Simulation summary

crystal	system	theory	remark	result
wurtzite-structure GaN containing 4.17 at.% calcium and 2.08 at.% niobium relative to total cations	0 GPa, one Ga45Ca2NbN48 quasirandom supercell, spatially uniform +P to −P switching through P6_3/mmc	HSE06 on r2SCAN+rVV10 geometries	not checked against measurements	energy barrier for polarization reversal 427.4 meV per formula unit
B-doped wurtzite Ga0.75Sc0.25N with B on 8.33% of cation sites	0 GPa, one Ga32Sc12B4N48 quasirandom supercell, spatially uniform +P to −P switching through P6_3/mmc	r2SCAN+rVV10	not checked against measurements	energy barrier for polarization reversal 252.7 meV per formula unit; energy difference between the reversed and initial states at fixed dopant positions 5.4 meV per formula unit
wurtzite-structure AlN containing 8.33 at.% calcium and 8.33 at.% silicon relative to total cations	no applied stress, one quasirandom Al40Ca4Si4N48 supercell, lowest-energy route found for polarity inversion of 48 f.u., path unconstrained	HSE06 on r2SCAN+rVV10 geometries	not checked against measurements	energy barrier for polarization reversal 76.4 meV per formula unit
Zr-alloyed polar Pca2₁ HfO2 with Zr on 75% of cation sites	zero pressure, single Zr24Hf8O64 SQS realization, uniform (no nucleation or domain walls) switching via Pbcm with through-plane O displacement past the cations	DFT (PBEsol)	not checked against measurements	energy barrier for polarization reversal 143.3 meV per formula unit; energy difference between the reversed and initial states at fixed dopant positions 0.0 meV per formula unit; ferroelectric polarization P_s along c, half of the total reversal 2P_s 66.6 μC/cm²
B-doped wurtzite GaN with B on 8.33% of cation sites	(0001)-oriented film at +3% epitaxial strain, biaxial, one Ga44B4N48 special quasirandom structure, uniform switching through the hexagonal layered (h-BN-type) phase	r2SCAN+rVV10	not checked against measurements	energy barrier for polarization reversal 384.6 meV per formula unit; energy difference between the reversed and initial states at fixed dopant positions 0.0 meV per formula unit
Y-doped wurtzite GaN with Y on 16.7% of cation sites	(0001) film, ε_xx = ε_yy = +3%, single SQS cell (Ga40Y8N48), lowest unconstrained switching pathway found, 48 f.u. switched	HSE06 on r2SCAN+rVV10 geometries	not checked against measurements	energy barrier for polarization reversal 71.5 meV per formula unit
Sc-doped wurtzite AlN with Sc on 41.7% of cation sites	(0001)-oriented film at +1% epitaxial strain, biaxial, one Al28Sc20N48 special quasirandom structure, uniform switching through the hexagonal layered (h-BN-type) phase	r2SCAN meta-GGA	not checked against measurements	energy barrier for polarization reversal 130.3 meV per formula unit; energy difference between the reversed and initial states at fixed dopant positions -2.3 meV per formula unit
Ga-doped wurtzite Al0.75Sc0.25N with Ga on 16.7% of cation sites	(0001) film, ε_xx = ε_yy = -2%, single SQS cell (Al28Sc12Ga8N48), lowest unconstrained switching pathway found, 48 f.u. switched	DFT (PBEsol)	not checked against measurements	energy barrier for polarization reversal 84.9 meV per formula unit